Compound, Case, Theory, Remark, Coverage-dependent reaction energy per added molecule (4.3 to 5 molecules per nm²) [eV], Coverage-dependent reaction energy per added molecule (5 to 5.7 molecules per nm²) [eV]
wurtzite CoO(0001) with 5.7 bridging OH per nm² (a model of cobalt's native oxide), "inhibitor layer of butanethiol (bound by BuSH + OH* → C4H9S* + H2O), 1.40 nm² cell", rev-vdW-DF2//r²SCAN+rVV10, r2SCAN+rVV10 missed its lab check on layers' densities and losses; this method nearly closes the oxide's gap, -1.65, -1.03